First-principles data

According to hybrid DFT (HSE06), B2 calcium monoselenide has an electron band mass of 0.42 mₑ.
According to hybrid DFT (HSE06), MnK₂Br₄ (I4/mmm, no. 139) (remark: not the ground state) has an average volume per atom of 33.8 Å^3/atom.